Calculated properties

DFT-r2SCAN gives a Sr<sub>Y</sub> center in B2 YAl (site fraction 1/16) an a of 3.616 Å, an average nearest-neighbor distance at the 8-coordinate dopant site of 3.198 Å and a ΔV<sub>atom</sub>/V<sub>atom</sub> of 1.463 %.
DFT-r2SCAN gives a V<sub>B</sub><sup>0</sup> center (next to 4 As) in monoclinic As5 B3 Ga3 N1 (P2) (24-atom simulation cell) a mean outward displacement of first-shell atoms from the defect site of -0.009 Å and a maximum atomic displacement in the host lattice of 0.204 Å.
DFT-HSE06 predicts that the (101) surface of Tl2MnCl2Br4 (I4/mmm) (22.8 Å film) has a magnetization M of 0.33 μ_B/atom.
DFT-HSE06 predicts that a Zn<sub>Sn</sub> center (4-fold site) in orthorhombic Ge1 La2 Pd4 Sn3 (C222) (site fraction 1/9) has a density of states N(E) averaged over approximately E<sub>F</sub> ± 0.4 eV of 0.453 states/eV per atom.